## MgZnO2 (Pmc21, no. 26), La replacing Zn (LaZn), an ordered alloy
hybrid DFT (HSE06) results
distance from the La atom to its nearest neighbour, O (charge +1): 2.24 Å
displacement of the La atom from the lattice site (charge +1): 0.06 Å